First-principles data

compound  symmetry  case  functional  remark  result
monoclinic zinc palladium scandium fluoride ZnPdScF₇  P2₁/c  -  DFT (r2SCAN)  -  formation energy from the elements -2.9 eV atom⁻¹
trigonal indium germanide In₅Ge₃  P-3  -  DFT (r2SCAN)  -  mass per unit volume 6.42 g/cc; cohesive energy 2.93 eV atom⁻¹; N(EF) 0.29 per eV per atom
hexagonal indium ruthenium oxide InRuO₃  P6₃  -  DFT (r2SCAN)  the magnetic order is undecided  total magnetic moment per atom 0.1 μB/atom
monoclinic GeWO₅  Pc  no spin  r2SCAN+rVV10  -  cell volume per atom 11 A^3/atom
NiGe3  P-1  -  DFT (r2SCAN)  -  mass per unit volume 6.37 g/cc; energy above the convex hull of competing phases 68 meV/atom; cohesive energy 4.14 eV atom⁻¹; N(EF) 0.20 per eV per atom
rhombohedral barium strontium oxide Ba₂Sr₃O₅  R-3m  -  DFT (r2SCAN)  -  theoretical energy gap 3.4 eV
orthorhombic barium lutetium sulfide BaLu₂S₄ (101) surface  Pnma  -  DFT (r2SCAN)  -  γ_surf 0.8 J/m²
tetragonal manganese aluminum germanide Mn₂AlGe (312) surface  I4/mmm  -  DFT (r2SCAN)  -  work function φ 4.3 eV